Calculated properties

Task: estimate the r2SCAN result for Al-site Au in alpha-aluminium oxide (charge state -2, Au relaxed off-center).
Answer: Au off-site displacement Δr 0.69 angstrom